Computed values

Q: What does PBE0 with 20% exact exchange give for Mg₂ZnWN₄ in Pmn2₁ (share: 20)?
A: The band gap calculated using PBE0 with 20% Hartree–Fock exchange is 4.69 eV.